* Na2O4PTl (I-42m), (100) facet, slab thickness = 5.6 Å: HISS+SOC calculated E_gap 4.84 eV
* Hf5S8Se2 (P3m1), neutral Se(S) (site 8 of 8), 45-atom supercell, referenced to the pure elements: r2SCAN+D3(BJ)-ATM formation energy 0.50 eV
* Al2AuGaLa, (100) thin film, film thickness ca. 9 Å, Miller indices {100} referred to the underlying tetragonal lattice: BEEF-vdW near-Fermi-level density of states (DOS, window half-width ≈ 0.2 eV) 0.626 states/eV per atom
* Ni2Pd (Immm), (100) facet, slab thickness = 5.2 Å: DFT-PBEsol vacuum work function 4.70 eV
* InGa2Al4N7 (R3m), neutral Al vacancy (site 3 of 4), 42-atom cell: DFT-PBEsol (remark: doubtful: the moment doesn't fit the electron count, so bands are partly filled on this k-mesh) calculated maximum bandgap in the neighbourhood of the Fermi energy 1.186 eV, calculated highest occupied to lowest unoccupied eigenvalue gap 0.000 eV
* OSSi2Sr6 (C2/m): MACE-MPA-0 (machine-learned potential) B0 36 GPa
* MoSe8TaW2 (P-6m2), neutral Va(W), periodic cell with 36 atoms: r2SCAN+rVV10 near-Fermi-level density of states (DOS, window half-width ≈ 0.4 eV) 0.409 states/eV per atom
* CuNi3 (Imm2), neutral Va(Cu), periodic cell with 36 atoms: DFT-PBEsol near-Fermi-level density of states (DOS, window half-width ≈ 0.4 eV) 1.421 states/eV per atom, near-EF spin polarization -54.16 %, net spin magnetisation per cell 14.08 Bohr magnetons, largest local spin magnetic moment μ_spin 0.598 Bohr magnetons
* LaO4Te4Y3 (C2): DFT-PBEsol formation enthalpy -2.36 eV/atom
* YMnAl3 (Pm-3m): DFT (r2SCAN) volume 18.4 Å3/atom
* Al2Ir3Mo (P4/mmm), (110) facet, slab thickness = 8.1 Å: hybrid DFT (HSE06) near-Fermi-level density of states (DOS, window half-width ≈ 0.2 eV) 0.424 states/eV per atom
* La3Y2Sn3 (P63/mcm), neutral Y vacancy, 32-atom cell: DFT (r2SCAN) near-Fermi-level density of states (DOS, window half-width ≈ 0.4 eV) 0.774 states/eV per atom